short-circuited SrRuO$_{3}$/BaTiO$_{3}$/SrRuO$_{3}$ (001) capacitor with a tetragonal P4mm film and SrO-terminated electrodes, 17 cation planes thick, ending in TiO2, cubic perovskite SrRuO3 strained to fit the film, abrupt single-domain model, with Zr in place of all the outermost cations at its top interface, polarized toward the top interface; PBEsol with a finer k-mesh on r2SCAN+rVV10 geometries (remark: the same calculation in HSE06 missed its lab check); electron SBH at the interface on the tail side of the polarization vector 0.94 eV; electron barrier height for polarization directed toward the interface 0.39 eV; Φ$_{p}$ (P pointing away from the interface) 0.87 eV; p-type SBH (polarization into the interface) 1.43 eV
a shorted capacitor of polar (Pca21) Hf0.5Zr0.5O2 (001) between W(110) electrodes, 8 cation planes thick, ordered alloy, bcc W strained to fit the film, abrupt single-domain model, polarization counted from cubic fluorite, with 1/2 N added for each outermost cation at its top interface, polarized away from the top interface; r2SCAN+rVV10 (remark: the same calculation in HSE06 missed its lab check); electron SBH at the interface on the tail side of the polarization vector 1.81 eV; electron barrier height for polarization directed toward the interface 1.92 eV; Φ$_{p}$ (P pointing away from the interface) 2.81 eV; p-type SBH (polarization into the interface) 2.70 eV
a shorted capacitor of polar (Pca21) Hf0.5Zr0.5O2 (111) between Ru(0001) electrodes, 6 cation planes thick, ordered alloy, hcp Ru strained to fit the film, abrupt single-domain model, polarization counted from cubic fluorite, with Si in place of all the outermost cations at its top interface, polarized toward the top interface; PBEsol on r2SCAN+rVV10 geometries (remark: the same calculation in HSE06 missed its lab check; the film became distorted at an interface); electron SBH at the interface on the tail side of the polarization vector 1.59 eV; electron barrier height for polarization directed toward the interface 2.01 eV; Φ$_{p}$ (P pointing away from the interface) 2.32 eV; p-type SBH (polarization into the interface) 1.90 eV